Calculated properties

Calculations on MgP₄ (P2₁/c, #14) with r2SCAN meta-GGA yield a minimum first-shell coordination distance d_min of Mg of 2.619 Å and a maximum distance from Mg to its first-shell neighbors of 2.880 Å.

Calculations on ordered Mg₀.₆Zn₀.₄O (C2/m, #12) with HSE06 hybrid DFT yield a minimum first-shell coordination distance d_min of Mg of 2.095 Å and a maximum distance from Mg to its first-shell neighbors of 2.114 Å.